DFT results

Task: estimate the DFT-PBEsol result for CdB2HfO6 (space group R-3, no. 148) (+0.8% biaxial strain parallel to (0001)).
Answer: strain energy E_s 1.112 meV atom⁻¹ and ⟨σ_∥⟩ (tension positive) 2.245 GPa

Task: estimate the rigid-ion Morse (force field) result for GeO2 (space group Pccn, no. 56) (+1.5% biaxial strain parallel to (001)).
Answer: strain energy E_s 2.914 meV atom⁻¹ and ⟨σ_∥⟩ (tension positive) 1.903 GPa

Q: What does PET-MAD-S 1.6 (machine-learned potential) give for TiW (space group Cmmm, no. 65) (uniaxially strained by +3.6% along [001], zero transverse strain)?
A: The strain energy E_s is 15.69 meV atom⁻¹ and the applied uniaxial stress (σ > 0 for tension) is 8.199 GPa.

Q: What does DFT (r2SCAN) give for zinc blende ZnSe (+3% biaxial strain parallel to (001))?
A: The strain energy E_s is 9.128 meV atom⁻¹ and the ⟨σ_∥⟩ (tension positive) is 2.244 GPa.

Task: estimate the MACE-MPA-0 (machine-learned potential) result for CrAu4 (space group I4/m) (+1% uniaxial strain along [100]).
Answer: strain energy E_s 0.392 meV atom⁻¹ and applied uniaxial stress (σ > 0 for tension) 0.720 GPa

Task: estimate the GFN1-xTB (tight binding) result for ordered Mo0.5W0.5S2 (space group P-6m2, no. 187) (+1% biaxial (0001) strain at constant perpendicular cell length) (remark: doubtful: it relaxed to a cell whose proportions differ from the given one's by over 8%).
Answer: strain energy E_s 2.310 meV atom⁻¹ and ⟨σ_∥⟩ (tension positive) 2.111 GPa

Task: estimate the SCAN result for tetragonal PbTiO3 (space group P4mm) (+1.6% uniaxial strain along [001]) (remark: doubtful: it relaxed to a cell whose proportions differ from the given one's by over 8%).
Answer: strain energy E_s -0.128 meV atom⁻¹ and applied uniaxial stress (σ > 0 for tension) 0.160 GPa

Q: What does DFT-PBE give for ordered Ge0.5Si0.5O2 (space group I-4, no. 82) (+2.25% biaxial (001) strain at constant perpendicular cell length)?
A: The strain energy E_s is 2.015 meV atom⁻¹ and the ⟨σ_∥⟩ (tension positive) is 1.230 GPa.

Q: What does r²SCAN+D3(BJ) give for PaOBr3 (space group C2/m, no. 12) (sheared by +1.2% between the [100] and [010] axes)?
A: The strain energy E_s is 0.059 meV atom⁻¹ and the shear component of the stress tensor is 0.054 GPa.

Task: estimate the SevenNet-l3i5 (machine-learned potential) result for Ga3Al3As5Sb (space group P3m1, no. 156) (+3% biaxial (10-10) strain at constant perpendicular cell length).
Answer: strain energy E_s 18.12 meV atom⁻¹ and ⟨σ_∥⟩ (tension positive) 3.639 GPa

Q: What does DFT (r2SCAN) give for KAg3Se2 (space group C2/m, no. 12) (+1.5% biaxial strain parallel to (010))?
A: The strain energy E_s is 1.713 meV atom⁻¹ and the ⟨σ_∥⟩ (tension positive) is 0.791 GPa.

Q: What does DFT-PBE give for InGaZnO4 (space group R3m, no. 160) (-0.75% biaxial strain parallel to (0001))?
A: The strain energy E_s is 1.108 meV atom⁻¹ and the ⟨σ_∥⟩ (tension positive) is -1.966 GPa.